Calculated properties

reconstructed clean monoclinic HfO2(001) after O → 2 F replacement at a density of 11.4 per nm², recoil ejection of HfF4 from the surface, HfF4 (bridging ligands included) kicked normal to and out of the surface, 2 Hf-O, 1 Hf-F and 4 F-Hf bonds to the surface, Hf lying 1.22 Å below the top atom, 1.06 nm² lateral cell, 0 K | r2SCAN+rVV10 on r2SCAN geometries (remark: not checked against measurements) | energy cost of removing a neutral HfF4 group with both fragment and surface held rigid: 14.06 eV